Calculated properties

We ran r2SCAN-D4//PBE0-D3(BJ) on the gas-phase reaction CH2CHC(O)CHCHCCH → CH2CHCO + CHCHCCH (remark: not checked against measurements) and found that its reaction enthalpy ΔrH at T = 298 K is 366.4 kJ mol⁻¹. We ran ωB97M-V//PBE0-D3(BJ) on the gas-phase reaction Al(OEt)3 + H2O → Al(OH)(OEt)2 + EtOH (remark: not checked against measurements) and found that its reaction enthalpy ΔHr at T = 298 K is -0.7 kJ mol⁻¹, its reaction free energy at 298 K and 1 bar is -10 kJ mol⁻¹, its reaction free energy at 500 K and 1 bar is -18 kJ mol⁻¹ and its reaction free energy at 700 K and 1 bar is -27 kJ mol⁻¹. When the gas-phase reaction Hhfac → CF3CCC(CF3)O + H2O (Hhfac: hexafluoroacetylacetone (enol), hfac: hexafluoroacetylacetonate) is calculated with RPBE//PBE0-D3(BJ) (remark: not checked against measurements), the reaction enthalpy ΔrH at T = 298 K is 177.8 kJ mol⁻¹. We ran rev-vdW-DF2//PBE0-D3(BJ) on the gas-phase reaction Al(N(CH3)2)2(CH3O) → AlH(N(CH3)2)2 + HCHO (remark: not checked against measurements) and found that its reaction enthalpy ΔrH at T = 298 K is 194.4 kJ mol⁻¹. When the O-atom transfer RuO4(g) + CO(g) → RuO3(g) + CO2(g) is calculated with CCSD(T)//ωB97X-D3(BJ) (remark: the same calculation in ωB97M-V missed its lab check on transition metals' reaction enthalpies), the enthalpy change of the reaction at 298 K is -147.4 kJ mol⁻¹. When the reaction of AlH(CH3)2 with SiH2Cl2 to form Al(SiHCl2)(CH3)2 and H2 in the gas phase is calculated with CCSD(T)//ωB97X-D3(BJ) (remark: not checked against measurements), the enthalpy change of the reaction at 298 K is 7.7 kJ mol⁻¹. We ran ωB97M(2)//PBE0-D3(BJ) on the gas-phase reaction SiH3(GeH3) → SiH2 + GeH4 and found that its reaction enthalpy ΔHr at T = 298 K is 238.6 kJ mol⁻¹. We ran r2SCAN-D4//ωB97X-D3(BJ) on the gas-phase reaction HN(CH3)2 + Si(O)(OSiH3)2 → Si(OH)(OSiH3)2(N(CH3)2) (second reactant: a molecular model of a silanone, which is an Si=O; surface modeled: silica) (remark: not checked against measurements) and found that its enthalpy change of the reaction at 298 K is -254.8 kJ mol⁻¹. We ran r2SCAN+rVV10//PBE0-D3(BJ) on the gas-phase reaction SiI2(CH3)2 → SiI2CH2 + CH4 (remark: not checked against measurements) and found that its reaction enthalpy ΔrH at T = 298 K is 235.3 kJ mol⁻¹. When the protonolysis reaction MoOF4(g) + HCl(g) → MoOClF3(g) + HF(g) is calculated with PW6B95-D3(BJ)//ωB97X-D3(BJ) (remark: the same calculation in ωB97M-V missed its lab check on transition metals' reaction enthalpies), the enthalpy change of the reaction at 298 K is 15.4 kJ mol⁻¹. We ran ωB97M(2)//PBE0-D3(BJ) on the gas-phase reaction WBr6 + NH3 → WBr5(NH2) + HBr (remark: not checked against measurements) and found that its reaction enthalpy ΔHr at T = 298 K is 1.5 kJ mol⁻¹. We ran r2SCAN-D4//PBE0-D3(BJ) on the gas-phase reaction Ir(EtCp)(cod) → Ir(cyclo[C(CH2)CHCHCHCH])(cod) + CH3 (cod: 1,5-cyclooctadiene) (remark: not checked against measurements) and found that its reaction enthalpy ΔrH at T = 298 K is 295.5 kJ mol⁻¹. When the gas-phase reaction Mg(EtCp)2 + HF → Mg(EtCp)F + EtCpH is calculated with ωB97M-V//PBE0-D3(BJ) (remark: not checked against measurements), the reaction enthalpy ΔHr at T = 298 K is -27.5 kJ mol⁻¹, the reaction free energy at 298 K and 1 bar is -45 kJ mol⁻¹, the reaction free energy at 500 K and 1 bar is -57 kJ mol⁻¹ and the reaction free energy at 700 K and 1 bar is -69 kJ mol⁻¹. When the gas-phase reaction Te(OtBu)2 → Te(OH)(OtBu) + Me2C=CH2 is calculated with CCSD(T)//PBE0-D3(BJ) (remark: not checked against measurements), the reaction enthalpy ΔHr at T = 298 K is 70.9 kJ mol⁻¹. When the metathesis reaction AlF3 + SiCl4 → AlClF2 + SiCl3F in the gas phase is calculated with ωB97M-V//ωB97X-D3(BJ) (remark: not checked against measurements), the enthalpy change of the reaction at 298 K is -29.5 kJ mol⁻¹, the Gibbs free energy change for the reaction at 100 °C and 1 bar is -37.6 kJ mol⁻¹, the Gibbs free energy change for the reaction at 200 °C and 1 bar is -39.8 kJ mol⁻¹, the Gibbs free energy change for the reaction at 300 °C and 1 bar is -41.9 kJ mol⁻¹ and the Gibbs free energy change for the reaction at 400 °C and 1 bar is -44.1 kJ mol⁻¹. When the gas-phase protolysis NbCl5 + CH3CH(CH3)OH → Nb(CH3CH(CH3)O)Cl4 + HCl is calculated with PBE0-D3(BJ)//ωB97X-D3(BJ) (remark: the same calculation in ωB97M-V missed its lab check on transition metals' reaction enthalpies), the enthalpy change of the reaction at 298 K is -38.7 kJ mol⁻¹. When the formation of PtH(acac) and AlH2(acac) from Pt(acac)2 and AlH3 by gas-phase ligand exchange (acac: acetylacetonate) is calculated with PW6B95-D3(BJ)//ωB97X-D3(BJ) (remark: not checked against measurements), the enthalpy change of the reaction at 298 K is -99.4 kJ mol⁻¹. We ran ωB97M-V//ωB97X-D3(BJ) on the gas-phase addition of CH4 to MoO2F2 to form Mo(CH3O)(OH)F2 (remark: not checked against measurements) and found that its enthalpy change of the reaction at 298 K is 125.5 kJ mol⁻¹, its Gibbs free energy change for the reaction at 100 °C and 1 bar is 161.3 kJ mol⁻¹, its Gibbs free energy change for the reaction at 200 °C and 1 bar is 171.6 kJ mol⁻¹, its Gibbs free energy change for the reaction at 300 °C and 1 bar is 181.9 kJ mol⁻¹ and its Gibbs free energy change for the reaction at 400 °C and 1 bar is 192.1 kJ mol⁻¹. We ran ωB97M-V//ωB97X-D3(BJ) on the gas-phase ligand exchange Ir(EtCp)(chd) + AlH3 → IrH(chd) + AlH2(EtCp) (chd: 1,3-cyclohexadiene) (remark: not checked against measurements) and found that its enthalpy change of the reaction at 298 K is 164.4 kJ mol⁻¹, its Gibbs free energy change for the reaction at 100 °C and 1 bar is 144.9 kJ mol⁻¹, its Gibbs free energy change for the reaction at 200 °C and 1 bar is 139.0 kJ mol⁻¹, its Gibbs free energy change for the reaction at 300 °C and 1 bar is 133.1 kJ mol⁻¹ and its Gibbs free energy change for the reaction at 400 °C and 1 bar is 127.1 kJ mol⁻¹. We ran PW6B95-D3(BJ)//ωB97X-D3(BJ) on the gas-phase oxidative addition of HCl to Ir(Me-amd)(CO)2 to give IrH(Me-amd)Cl(CO)2 (Me-amd: N,N'-dimethylacetamidinate) (remark: the same calculation in ωB97M-V missed its lab check on transition metals' reaction enthalpies; the path may end in a higher isomer of the product) and found that its enthalpy change of the reaction at 298 K is -64.5 kJ mol⁻¹. When the gas-phase reaction Ta(OEt)5 + H2 → TaH(OEt)4 + EtOH is calculated with r2SCAN-D4//PBE0-D3(BJ) (remark: not checked against measurements), the reaction enthalpy ΔHr at T = 298 K is 130.2 kJ mol⁻¹. When the gas-phase reaction AsH2(NHtBu) → AsH + tBuNH2 is calculated with ωB97M-V//PBE0-D3(BJ) (remark: not checked against measurements), the reaction enthalpy ΔHr at T = 298 K is 115.4 kJ mol⁻¹, the reaction free energy at 298 K and 1 bar is 70 kJ mol⁻¹, the reaction free energy at 500 K and 1 bar is 39 kJ mol⁻¹ and the reaction free energy at 700 K and 1 bar is 9 kJ mol⁻¹. When the gas-phase reaction Al(C2H5)2(MeCp) → AlH(C2H5)(MeCp) + C2H4 is calculated with rev-vdW-DF2//PBE0-D3(BJ) (remark: the same calculation in ωB97M-V missed its lab check), the reaction enthalpy ΔrH at T = 298 K is 105.0 kJ mol⁻¹. When the metathesis reaction VCl4 + AlH3 → VHCl3 + AlH2Cl in the gas phase is calculated with CCSD(T)//ωB97X-D3(BJ) (remark: not checked against measurements), the enthalpy change of the reaction at 298 K is -32.6 kJ mol⁻¹. We ran PW6B95-D3(BJ)//ωB97X-D3(BJ) on the gas-phase ligand substitution of AlCl3 with SiH3N(CH3)2, giving Al(N(CH3)2)Cl2 and releasing SiH3Cl (remark: not checked against measurements) and found that its enthalpy change of the reaction at 298 K is 9.5 kJ mol⁻¹. We ran ωB97M-V//PBE0-D3(BJ) on the gas-phase reaction Zn(C2H5)(dmap) → Zn(dmap) + C2H5 (dmap: 1-dimethylamino-2-propoxide) (remark: not checked against measurements) and found that its reaction enthalpy ΔrH at T = 298 K is 290.5 kJ mol⁻¹. We ran r2SCAN-D4//ωB97X-D3(BJ) on the oxidative addition Ru(tmm)(CO)2(g) + SiH4(g) → RuH(SiH3)(tmm)(CO)2(g) (tmm: trimethylenemethane) (remark: the same calculation in ωB97M-V missed its lab check on transition metals' reaction enthalpies; a species has a lower, rearranged form; the bond is only partly broken in the product) and found that its enthalpy change of the reaction at 298 K is -103.5 kJ mol⁻¹. We ran PW6B95-D3(BJ)//ωB97X-D3(BJ) on the gas-phase addition of SiH2Cl2 to MoO2F2 to form MoO(SiH2ClO)ClF2 (remark: not checked against measurements) and found that its enthalpy change of the reaction at 298 K is -51.6 kJ mol⁻¹. We ran r2SCAN-D4//ωB97X-D3(BJ) on the gas-phase reaction Si(CH3)3(N(CH3)2) + SiH(OSiH3)3 → Si(CH3)3(Si(OSiH3)3) + HN(CH3)2 (second reactant: a molecular model of a hydride; surface modeled: silica) (remark: not checked against measurements) and found that its enthalpy change of the reaction at 298 K is 65.4 kJ mol⁻¹. We ran ωB97M(2)//PBE0-D3(BJ) on the gas-phase reaction AlMe2(vinyl) → AlHMe2 + C2H2 (remark: not checked against measurements) and found that its reaction enthalpy ΔHr at T = 298 K is 179.5 kJ mol⁻¹. When the gas-phase reaction SiH2I2 + HF → SiHFI2 + H2 is calculated with ωB97M-V//PBE0-D3(BJ), the reaction enthalpy ΔHr at T = 298 K is -118.6 kJ mol⁻¹, the reaction free energy at 298 K and 1 bar is -113 kJ mol⁻¹, the reaction free energy at 500 K and 1 bar is -110 kJ mol⁻¹ and the reaction free energy at 700 K and 1 bar is -107 kJ mol⁻¹. We ran CCSD(T)//ωB97X-D3(BJ) on the gas-phase reaction between Si2H6 and atomic Br yielding SiH3SiH2 and HBr by abstraction and found that its enthalpy change of the reaction at 298 K is 6.4 kJ mol⁻¹.